Simulation summary

Formula	System	Theory	Remark	log10 of the net rate per site in s⁻¹ at 150 °C, for this reaction in the absence of competing ones	log10 of the net rate per site in s⁻¹ at 250 °C, for this reaction in the absence of competing ones	log10 of the net rate per site in s⁻¹ at 350 °C, for this reaction in the absence of competing ones	log10 of the net rate per site in s⁻¹ at 450 °C, for this reaction in the absence of competing ones
a-SiO$_2$ with a surface OH coverage of 4.1 per nm²	reaction O-H* + SiMe2(NMe2)2 → O-SiMe2(NMe2)* + HNMe2 (SiMe2(NMe2)2 = bis(dimethylamino)dimethylsilane), surface cell area 1.45 nm², p = 10 Pa	transition-state theory on r2SCAN+rVV10	this method missed its lab check on sticking probabilities; one patch of a glass that a learned potential made; the slab has a lower form	2.7	1.3	0.4	-0.3